Computed values

amorphous TiO2 surface with an OH density of 4.1 nm⁻², reaction MoCp2H2 → MoH(C5H5)2* + H* (MoCp2H2 = bis(cyclopentadienyl)dihydridomolybdenum), cell footprint 1.46 nm², gas pressure set to 10 Pa | transition-state theory on r2SCAN+rVV10 (remark: this method missed its lab check on sticking probabilities; one patch of a glass that a learned potential made; with estimated vibrations) | log10(A / s⁻¹) for the reaction from the adsorbed state at 250 °C: 13.7 | log10 of the first-order rate constant for reaction of the adsorbed species, in s⁻¹, at 250 °C: -3.8
N on O's site in amorphous InGaZnO4 (cooled at 270 K/ps), charge -1, as a nitride ion, with N bonded to Zn at 1.86 Å, Zn at 1.93 Å, Zn at 1.93 Å, In at 2.04 Å | r2SCAN meta-GGA (remark: a learned potential made the glass) | ω_max of the defect (harmonic, host fixed): 753 cm-1 | net atomic charge of that N from Bader analysis: -1.52 e
pair of neutral Na and Ca atoms in vacuum, lowest state found, impact parameter b = 0, vs. Ecm | scalar-relativistic CCSD(T) (remark: not checked against measurements) | r_min at 1000 eV: 0.4064 Å | r_min at 3000 eV: 0.2468 Å
α-quartz SiO2 in P3221, interstitial Ag, net spin 1 μB at charge 0 and 0 μB at charge -1, in a metastable form at charge 0 | DD-r2SCAN (remark: one charge is never the lowest (negative U); from an extrapolated curve; such barriers missed their lab check, and real ones can be far lower) | classical e⁻ capture barrier (CCD curve crossing, q_initial = 0): 2.41 eV
amorphous In-Ga-Zn oxide (In:Ga:Zn = 2:1:1), O atom (bonded to 2 In and 1 Ga at 1.84 to 2.12 Å), defect-free, quenched sample 3 | r2SCAN with semicore states (remark: such values missed their lab check; a learned potential made the glass) | C_Q (e²qQ/h) of ¹⁷O: 4.78 MHz
bare ruthenium(0001), reaction [C2H3O2]* + MoO2Cl2 → Cl* + [C2H3O2]MoO2Cl* at a full inhibitor layer of acetic acid (bound by AcOH → C2H3O2* + ½ H2; 7.6 per nm²), less one molecule per cell,, 1.57 nm² of surface per supercell | optB88-vdW//r2SCAN+rVV10 (remark: not checked against measurements) | energy change of reaction from isolated reactants to adsorbed products: -0.82 eV
clean (111) surface of copper, Mo atom (in ClMoO2; bonded to 2 O and Cl, and to Cu of the surface) of the adsorbed product of the step MoO2Cl2 → MoO2Cl* + Cl*, 1.14 nm⁻² coverage | PBEsol ΔSCF on r2SCAN+rVV10 geometries (remark: not checked against measurements; the product may have lower forms; less sure for a transition metal in a compound) | vacuum-referenced Mo 3d5/2 binding-energy shift (work function of the adsorbate-free surface added) vs. gas-phase MoO2Cl2 (Mo bonded to 2 O and 2 Cl): -4.85 eV
beta-trisilicon tetranitride in P6_3/m, complex of a Si antisite on the N site and a N vacancy, charge 0, on the N site with 3 Si at 1.73 Å and the N site with 3 Si at 1.73 to 1.74 Å, atom: N with 3 Si at 1.76 to 1.77 Å, 2.7 Å from the defect | HSE06 ΔSCF on r2SCAN geometries (remark: such values missed their lab check) | N 1s binding energy shift with respect to the corresponding site in the pristine bulk: 0.25 eV | N 1s core-level binding energy shift relative to the average over N sites in the perfect crystal: 0.35 eV
second transition state in the aqueous cleavage of the Si-O bond of Si(OSiH3)2(SiH3)-OSiH3 (a cluster model of silicon's native oxide) by OH⁻, 3 further explicit waters, etchant at 1 mol/L, associative path; at this point: Si-O breaks | B3LYP-D4/C-PCM | Si–O distance to the leaving group: 2.353 Å | magnitude of the imaginary vibrational frequency: 107 cm-1
hydrogen-terminated silicon (100)-(2×1) with singly capped dimer atoms and 3.4 × 10¹⁴ cm⁻² of fluorine in place of hydrogen, recoil ejection of F from the surface, PKA: outermost F with 1 F–Si bond to the surface, E_PKA = 6.824 eV, direction: outward normal, cell: 1.18 nm², temperature: 0 K, one trajectory | r2SCAN molecular dynamics | F_restoring on F at t = 6.76 fs: 3.92 eV/Å | F_restoring on F at t = 14.86 fs: 3.01 eV/Å | F_restoring on F at t = 23.86 fs: 2.24 eV/Å | F_restoring on F at t = 35.86 fs: 1.18 eV/Å | F_restoring on F at t = 50.86 fs: 0.55 eV/Å | F_restoring on F at t = 67.36 fs: 0.29 eV/Å
pair of neutral Ni and Cu atoms in vacuum, lowest-energy spin-unrestricted solution found | scalar-relativistic r2SCAN | ⟨S²⟩ at 1.2 Å: 0.76 | ⟨S²⟩ at 1.3 Å: 0.76 | ⟨S²⟩ at 1.4 Å: 0.76 | ⟨S²⟩ at 1.5 Å: 0.75 | ⟨S²⟩ at 1.6 Å: 0.76 | ⟨S²⟩ at 1.8 Å: 0.76
wurtzite indium(III) nitride, As replacing In, charge state +2, free-carrier scattering neglected, defect concentration 1 × 10²⁰ cm⁻³, directionally averaged | PBEsol (partly with r2SCAN force constants) + T-matrix and Boltzmann transport (remark: the same calculation in r2SCAN missed its lab check on dopants that give free carriers; the defect's scattering is probably a little low; the host's gap nearly or wholly closes in this functional) | lattice thermal conductivity κL at 300 K for a boundary mean free path of 20 nm: 9.23 W/(m·K) | lattice thermal conductivity κL at 300 K for a boundary mean free path of 100 nm: 20.0 W/(m·K) | lattice thermal conductivity κL at 300 K for a boundary mean free path of 1000 nm: 38.4 W/(m·K)
Cr_Mo with an adjacent Te vacancy in freestanding single-layer 2H-MoTe2 | HSE06 hybrid DFT (remark: such values missed their lab check) | (-2/-1) CTL above the VBM: 1.40 eV | (-2/-1) CTL below the CBM: 0.17 eV | absolute (-1/-2) transition level (vacuum level = 0): -3.82 eV
Si adatom layer on Si-terminated Mo5Si3(110), slab area 1.01 × 10⁻¹⁴ cm² per cell | rev-vdW-DF2 | surface work function at 1.0 adsorbates/nm²: 4.89 eV | mean Bader charge per adsorbate at 1.0 per nm²: 0.04 e | surface work function at 4.0 adsorbates/nm²: 4.95 eV | mean Bader charge per adsorbate at 4.0 per nm²: 0.01 e | surface work function at 6.0 adsorbates/nm²: 5.00 eV | mean Bader charge per adsorbate at 6.0 per nm²: 0.02 e
EI fragmentation Si(OH)3 + e⁻ → [OH]⁺ + Si(OH)2 + 2e⁻ (gas phase) | ωB97M-V//ωB97X-D3(BJ) (remark: not checked against measurements) | 0 K thermochemical limit for the reaction: 16.19 eV
gaseous MgClI, name: chloroiodomagnesium | binary-encounter-Bethe (BEB) theory on Hartree-Fock orbitals with an ωB97M-V threshold (remark: not checked against measurements) | 10 eV total electron ionisation (EI) cross-section: 0.0367 Å² | 12 eV total electron ionisation (EI) cross-section: 0.961 Å² | 15 eV total electron ionisation (EI) cross-section: 3.19 Å² | 20 eV total electron ionisation (EI) cross-section: 6.23 Å² | 30 eV total electron ionisation (EI) cross-section: 9.43 Å² | 50 eV total electron ionisation (EI) cross-section: 11.2 Å²
reaction Ni(EtCp)2(g) + 3 AlH3(N(CH3)3)(g) → NiAl3(s) + 2 cyclo[C(CHCH3)CHCHCHCH](g) + 3 N(CH3)3(g) + 11/2 H2(g) | r2SCAN+rVV10//rev-vdW-DF2 (remark: this method missed its lab check, putting depositions too far uphill) | ΔEel for the reaction: 0.54 eV | thermodynamic driving force as ΔG of reaction at 200 °C, each gas at 1 bar: -3.83 eV | thermodynamic driving force as ΔG of reaction at 300 °C, each gas at 1 bar: -4.63 eV | thermodynamic driving force as ΔG of reaction at 400 °C, each gas at 1 bar: -5.45 eV
O at an interstitial site in amorphous Ga-Zn oxide (Ga:Zn = 2:1 at. ratio), at a site where it rests at charge 0 as a peroxide ion, with O bonded to Zn at 1.94 Å, Ga at 2.20 Å, and O bonded to Ga at 1.90 Å, Zn at 2.00 Å | DD-PBE0 (remark: a learned potential made the glass; not checked against measurements, and a related check on crystals missed; a single hole may be bound too weakly; one site in one model) | (-1/0) CTL below the CBM: 1.38 eV | (-2/-1) CTL below the CBM: 2.25 eV | (-1/0) CTL above the VBM: 3.24 eV | (-2/-1) CTL above the VBM: 2.37 eV
adsorbed SiCl2F2 on the Ru/Si-terminated (110) surface of CsCl-type RuSi | rev-vdW-DF2 (remark: this method missed its lab check on binding energies) | ΔG of adsorption at 200 °C and a pressure of 10 Pa, harmonic adsorbate model: 0.87 eV | ΔG of adsorption at 300 °C and a pressure of 10 Pa, harmonic adsorbate model: 1.10 eV | ΔG of adsorption at 400 °C and a pressure of 10 Pa, harmonic adsorbate model: 1.33 eV
wurtzite Zn0.67Mg0.33O:Ce with 4.17% cation-site substitution and 4.17% of cation sites vacant for charge compensation, unstressed, disorder represented by a single Zn28Mg16Ce2O48 quasirandom cell | r2SCAN+rVV10 (remark: this method missed its lab check) | high-frequency relative permittivity ε∞ perpendicular to c: 3.72 | ε∞ (E ∥ c): 3.82
diamond-structure Ge (Fd-3m) in which Sb replaces 0.781% of the atoms (N_Sb = 3.4×10²⁰ cm⁻³), neutral dopants on a regular lattice, r2SCAN cell of the dopant-free crystal, SOC off, L valley used for the CBM | HSE06 on r2SCAN geometries (remark: not checked against measurements) | Γ-valley energy relative to the conduction band minimum in the undoped host: -0.041 eV | Gamma-valley energy shift with respect to the CB edge due to doping: 0.009 eV | EΔ − E_CBM (undoped, valley at k = 0.81 kX): 0.322 eV | energy shift upon doping of the conduction valley at 0.81 of the Γ–X distance, measured from the band edge: -0.002 eV
silicon on W sites in the tetragonal WSi2(110) / Ta-terminated WC-type TaN(0001) coincidence interface, substituting on the most open W site, one antisite atom per 0.71 nm², matched at 4:9 surface cells, rotated by 0.2°, TaN strained by 3.1% and 2.3% | r2SCAN meta-GGA (remark: not checked against measurements; an idealized interface, with no sites tried inside the TaN) | impurity segregation energy with respect to a substitutional lattice site in bulk WSi2 (negative if bound): -4.08 eV
yttrium dodecaboride in Fm-3m, after r2SCAN structural relaxation | r2SCAN+SOC | ρ₀λ product (constant mean free path approximation): 18.6 ×10⁻¹⁶ Ω m²
a-Al2O3 with surface OH (rearranged structure) after OH → Cl exchange at 3.6 sites/nm², reaction OH(surface) + HCl(g) → Cl(surface) + H2O(g), periodic surface cell, 1.11 nm² in area | HSE06//r2SCAN+rVV10 (remark: not checked against measurements; a rebuilt layer, which a real surface needn't reach; one patch of a glass that a learned potential made) | avg. reaction energy, zero to current coverage: -0.18 eV | coverage-averaged reaction energy, 1.8 nm⁻² → this coverage: -0.03 eV
H-free a-SiO_xC_y with 9 at.% C (cell composition Si42C10O64), reaction Si-C + H2O → Si-OH + H-C of one molecule with one Si-C bond, at one 2.05 Å bond picked for a low transition state, with the attacked Si bonded to 2 O and 2 C, and the leaving C to 4 Si at angles of 100°, 101° and 113° to the bond, with the molecule beside it, before it reacts | r2SCAN+rVV10 (remark: the glass is a bond-switching model) | r(Si_attacked–C_leaving): 2.06 Å | separation between the Si under attack and the incoming molecule's O: 3.12 Å | r(O_mol···H_transferred): 0.97 Å | r(leaving C···transferred H): 4.30 Å
monoclinic HfO2 in P21/c, Sc on Hf's site, charge 0, spin 1/2, about C1 symmetry | HSE06 hybrid DFT (remark: a lower, rearranged state exists) | combined contribution of all hafnium atoms to the net spin magnetisation: -0.03 electrons | combined contribution of all oxygen atoms to the net spin magnetisation: 1.04 electrons | combined contribution of all scandium atoms to the net spin magnetisation: -0.01 electrons
gaseous ZrF(OH)⁺, doublet, cation of: fluoro(hydroxo)zirconium | ωB97X-D3(BJ) | ω_1 (harmonic, 6 modes in ascending order): 134 cm-1 | ω_2 (harmonic, 6 modes in ascending order): 434 cm-1 | ω_3 (harmonic, 6 modes in ascending order): 482 cm-1 | ω_4 (harmonic, 6 modes in ascending order): 725 cm-1 | ω_5 (harmonic, 6 modes in ascending order): 813 cm-1 | ω_6 (harmonic, 6 modes in ascending order): 3878 cm-1
HfO2/SiO2 dielectric stack on the (001) surface of Si0.5Ge0.5 constrained in plane to the Si lattice constant, Ge atom (bonded to 4 Si at 2.39 to 2.41 Å; 1.7 Å into the Si0.5Ge0.5 from the Si0.5Ge0.5/SiO2 interface at the channel's upper face) in a stack | PBEsol ΔSCF on HSE06 geometries (remark: atoms' shifts narrowly missed their lab check; one small model of the interface; the alloy is an ordered stand-in) | Ge 2p BE shift (reference: mean peak position inside the Si0.5Ge0.5): 0.02 eV | initial-state (IS) term of the Ge 2p core-level shift (CLS) with the mean line inside the Si0.5Ge0.5 set to zero: -0.07 eV | final-state part of the Ge 2p CLS (vs. Si0.5Ge0.5 interior mean): 0.09 eV
initially pristine TiN (100), with 1.4 N per nm² replaced by O, periodic surface cell, 0.71 nm² in area | r2SCAN+rVV10 | nbb,broken per simulation cell: 0.0
C40 tantalum disilicide in P6_422 | RPBE//rev-vdW-DF2 (remark: not checked against measurements) | Gibbs formation energy at 200 °C, harmonic phonons: -0.438 eV/atom | Gibbs formation energy at 300 °C, harmonic phonons: -0.435 eV/atom | Gibbs formation energy at 400 °C, harmonic phonons: -0.433 eV/atom
Al(C2H5)3 + CH3OH → Al(C2H5)2(CH3O) + C2H6 (gas-phase protonolysis) | PBE0-D3(BJ)//ωB97X-D3(BJ) | ΔrH(298 K): -147.0 kJ/mol
bare Mo(110), inhibitor layer of HCOOH (bound by HCOOH → CHO2* + ½ H2), 1.54 nm² cell | optB88-vdW//r2SCAN+rVV10 (remark: r2SCAN+rVV10 missed its lab check on layers' densities and losses; the full layer is bonded otherwise than a lone molecule) | saturated surface coverage, with filling stopped when sites run out or the energy gain per further molecule is more than 1.7 eV below that of the first: 7.2 molecules per nm²